DFT results

formula, space group, system, functional, remark, result
gaseous IrCp(CO)(OH2)⁻, -, "doublet, in loosely held pieces, anion of: aqua(carbonyl)(cyclopentadienyl)iridium", ωB97X-D3(BJ), -, shortest Ir-C distance 1.801 Å
"Si(100)-(2×1), with one H on each dimer atom", -, "PCl3 adsorbed, 1.18 nm² cell, gas at 10 Pa", transition-state theory on ωB97M-V//r2SCAN+rVV10, not checked against measurements, "log10 of the equilibrium fractional coverage by the intact molecule, ignoring reactions (250 °C) -8.8"
CoSi2, Fm-3m, "Na migration by the vacancy mechanism, on Si's site, paired with a vacancy of Si", r2SCAN, not checked against measurements; activation energies built on it missed their lab check, migration barrier (in all three dimensions) 2.88 eV; top of the highest hop in which the guest moves (above the lowest guest-vacancy pair) 2.88 eV
Ta(NH₂)Cl₂* + H* → Ta(NH₂)Cl* + HCl* on the N-terminated ε-TaN(101̄1) surface, -, -, RPBE//rev-vdW-DF2, a much lower path may exist; the saddle is mainly another motion than the bond's breaking; a reactant or product has no intact minimum, activation barrier from the separately adsorbed reactants 2.90 eV